MgLa3Al2 (space group P-3m1), (10-10) surface, 9.3 Å film by SOGGA -> N(E) within ~0.2 eV of EF 0.901 states/eV per atom
BaGa4 (space group I4/mmm), (100) surface, 6.8 Å film by DFT-HSE06 -> N(E) within ~0.2 eV of EF 0.455 states/eV per atom